DFT (LDA) gives the (010) facet of SnPbSTe in P21/m, no. 11 (d_slab = 4.3 Å) an ionization potential (IP) of 4.95 eV.
DFT-PBEsol predicts that CaMnFeC2 in Fdd2 has a V/N of 11.1 Å³/atom.
HSEsol predicts that La8P4S3 in C2/m, no. 12 has a density of states within about 0.4 eV of the Fermi energy of 0.425 states/eV per atom.
DFT-PBEsol gives the (11-20) surface of MgYPt2Si2 in P-3m1 (8.4 Å film) a work function of 4.34 eV.